Calculated properties

rhombohedral SnZnSe₂ (space group R3̄m) | DFT-PBEsol | bulk modulus 66 GPa
cubic GeHfO₃ (space group Pm3̄m) | DFT-PBEsol | bulk modulus 182 GPa
Te-I | PBE+D3 | bulk modulus 31 GPa [experiment: bulk modulus = 22 GPa (trigonal)]
hexagonal ReSSe (space group P6̄m2) | PBE+D3(BJ) | bulk modulus 36 GPa
cubic Ac₂ZnGe (space group Fm3̄m), lattice parameters set to Ac₂ZnSn values | DFT-PBEsol | bulk modulus 35 GPa
trigonal Cd₅ZnS₅Se (space group P3m1) | PET-OMAD-S (machine-learned potential) | bulk modulus 60 GPa
orthorhombic MgPdF₄ (space group Cmmm) | MACE-MPA-0 (machine-learned potential) | bulk modulus 91 GPa
rhombohedral ordered Si₀.₃Ge₀.₇ (space group R3m) | PET-OMAD-S (machine-learned potential) | bulk modulus 71 GPa
rhombohedral InGaTe₃ (space group R32) | DFT-r2SCAN | bulk modulus 50 GPa
cubic Cs₂LiGaCl₆ (space group Fm3̄m) | DFT-PBE | bulk modulus 20 GPa
tetragonal NiCoRuAl₃ (space group P4mm) | PET-OMat-S (machine-learned potential) | bulk modulus 171 GPa
rhombohedral Nb₂Mo₂O₁₁ (space group R3̄m) | SevenNet-l3i5+D3(BJ) (machine-learned potential) | bulk modulus 43 GPa
monoclinic Sc₄YInN₆ (space group Pm) | MACE-MPA-0 (machine-learned potential) | bulk modulus 177 GPa
rhombohedral Bi₂FeAlO₆ (space group R3) | MACE-MPA-0 (machine-learned potential) (remark: not the ground state) | bulk modulus 105 GPa
orthorhombic MnCoNi₂B₂ (space group Fmm2) | PET-OMat-S (machine-learned potential) | bulk modulus 215 GPa
RuCoMnNi (space group Pmmm) | MACE-MPA-0 (machine-learned potential) | bulk modulus 192 GPa
orthorhombic Hf₃Zr₄Pb (space group Pmm2) | MACE-MPA-0 (machine-learned potential) | bulk modulus 101 GPa
Ni2ZrTiO6 (space group R3) | rigid-ion Morse (force field) | bulk modulus 164 GPa
CsCl-type LaHg (space group Pm-3m) | PBE+D3 | bulk modulus 57 GPa
trigonal MnCo₆Ni₅ (space group P3m1) | PET-OMat-S (machine-learned potential) | bulk modulus 161 GPa
orthorhombic InGaAlAs₃ (space group Pmm2) | PET-OMat-S (machine-learned potential) | bulk modulus 57 GPa
fcc Sn | PW91 | bulk modulus 47 GPa [experiment: Sn (I41/amd): bulk modulus = 54.2 GPa (isothermal)]
tetragonal TiAl₃ (space group I4/mmm), lattice parameters set to ZrAl₃ values | PET-OMat-S (machine-learned potential) | bulk modulus 69 GPa [experiment: unstrained TiAl3 (tI8, I4/mmm): bulk modulus = 105.6 GPa (polycrystal, average of single-crystal constants)]
trigonal In₂Ga₃ScN₆ (space group P3m1) | PET-OMAD-S (machine-learned potential) | bulk modulus 152 GPa